First-principles data

[r2SCAN+rVV10] pristine p(2×2)-reconstructed Ge(100) with buckled dimers, surface Ge atom (bonded to 3 Ge, and to Hf of the adsorbate; 0.2 Å below the adsorbate-free surface's top heavy atom; one of 2 alike) beside the adsorbed product of the step Hf(NEtMe)4 → Hf(NEtMe)3* + NEtMe*, surface coverage 0.78 nm⁻² (remark: the product may have lower forms): minimum bond distance r_min(Ge–Ge) = 2.48 Å, d_max(Ge–Ge) = 2.55 Å, surface–adsorbate Ge–Hf bond length = 2.88 Å